Simulation summary

[r²SCAN+rVV10] Ni6GaTe8Br3 [P-3m1] (remark: the magnetic order is undecided): magnetic moment = 0.09 μB per atom
[DFT (r2SCAN)] Pd₆Au₃H [Pmmn]: magnetic moment = 0.00 μB per atom